DFT results

ZrTi2GeO8 (P2), +1.5% strain applied along the [010] axis by DFT-PBE → strain energy 1.265 meV per atom, uniaxial normal stress (compression negative) 2.264 GPa
ordered Ge0.5Si0.5O2 (C2), -3% strain applied along the [001] axis by rigid-ion Morse (force field) → strain energy 1.739 meV per atom, uniaxial normal stress (compression negative) -1.172 GPa
GaSe, sheet, +1.5% uniaxial strain along a shortest lattice vector by DFT (LDA) → strain energy 1.359 meV per atom, uniaxial stress (tension positive) 1.065 N/m
ZrSe2, 2D sheet, in-plane uniaxial ε = +6%, ⊥ shortest lattice translation, other dimensions kept constant by PET-MAD-S 1.6+D3(BJ) (machine-learned potential) → strain energy 30.54 meV per atom, uniaxial stress (tension positive) 3.774 N/m
TiNb3Al2C2 (P3m1), ε_biax = +1.2% in the (0001) plane by DFT-PBEsol (remark: doubtful) → strain energy 3.827 meV per atom
alpha-SnO, ε_biax = +0.5% in the (001) plane by r2SCAN+rVV10 → strain energy 0.384 meV per atom, mean in-plane stress σ∥ (positive = tensile) 0.957 GPa
α-TeO2, ε_biax = +1.5% in the (100) plane by PET-OMAD-S (machine-learned potential) → strain energy 1.809 meV per atom, mean in-plane stress σ∥ (positive = tensile) 1.204 GPa
GeSi2 (P-3m1), -3.6% (0001) biaxial strain, out-of-plane dimension fixed by PET-MAD-S 1.6 (machine-learned potential) → strain energy 38.21 meV per atom, mean in-plane stress σ∥ (positive = tensile) -8.821 GPa
LuAgZnP2 (P3m1), +1% strain applied along the [0001] axis by SevenNet-0+D3(BJ) (machine-learned potential) → strain energy 0.501 meV per atom, uniaxial normal stress (compression negative) 0.883 GPa
In4P3As (Cm), -0.5% biaxial strain in the (010) plane by DFT-PBEsol → strain energy 0.520 meV per atom, mean in-plane stress σ∥ (positive = tensile) -0.621 GPa
rock-salt TiN (Fm-3m), +1% uniaxial strain along [110], other dimensions held by GFN1-xTB (tight binding) → strain energy 1.231 meV per atom, uniaxial normal stress (compression negative) 3.636 GPa
2H-SnS2, ε_biax = -0.8% in the (0001) plane by DFT (LDA) → strain energy 1.366 meV per atom, mean in-plane stress σ∥ (positive = tensile) -1.268 GPa
TiReGe (P-62m), -1% strain applied along the [11-20] axis by DFT-r2SCAN → strain energy 1.386 meV per atom, uniaxial normal stress (compression negative) -2.917 GPa
Cd8S4Se3Te (Pm), +2% uniaxial strain along [001] by MACE-MPA-0+D3(BJ) (machine-learned potential) → strain energy 1.637 meV per atom, uniaxial normal stress (compression negative) 0.956 GPa
Hf5CN4 (R-3m), ε_biax = +0.75% in the (0001) plane by SevenNet-0 (machine-learned potential) → strain energy 1.502 meV per atom, mean in-plane stress σ∥ (positive = tensile) 2.675 GPa
ordered W0.25Mo0.75 (P2/m), +2.4% axial strain along [001] at fixed cross-section by SevenNet-l3i5 (machine-learned potential) → strain energy 10.02 meV per atom, uniaxial normal stress (compression negative) 8.169 GPa